Simulation summary

GaAlS2 (space group I4/mcm); GGA-PBEsol; cell volume per atom: 19.8 Å^3/atom
Ba2DyBiO6 (space group Fm-3m, no. 225), at 4 GPa; GGA-PBEsol; lattice constant a: 8.502 Å; crystallographic density Dx: 8.020 g/cm3; nearest-neighbor distance averaged over all atoms: 2.289 Å; vs measured: Ba2DyBiO6 (ordered perovskite, Fm-3m) at ambient pressure: a = 8.583 Å
HgN6 (space group P21/c, no. 14), +1.5% biaxial strain in the (100) plane; HSE06+D3(BJ); calculated energy band gap: 3.63 eV
ZrNiAs (space group Cmcm, no. 63), +1.6% biaxial strain in the (001) plane, other dimensions held; rev-vdW-DF2; N(E) within ~0.2 eV of EF: 0.904 states/eV per atom; energy relative to the unstrained structure: 7.976 meV/atom; half-trace of the in-plane stress tensor (compression negative): 4.498 GPa